## BiS3Y4 [I4/mmm]
r2SCAN meta-GGA results
bulk modulus K: 82 GPa

## NaSbSe2 [C2/c]
DFT (PBEsol) results
bulk modulus K: 25 GPa